Calculated properties

Formula & Space group & System & Functional & Remark & Highest-frequency Γ mode without LO–TO splitting [cm^-1] \\
\hline
trigonal LaAlO₃ (lanthanum aluminium oxide) & P3m1, #156 & same cell size and shape as GdAlO₃ & PBE+D3(BJ) & without LO-TO splitting & 714 \\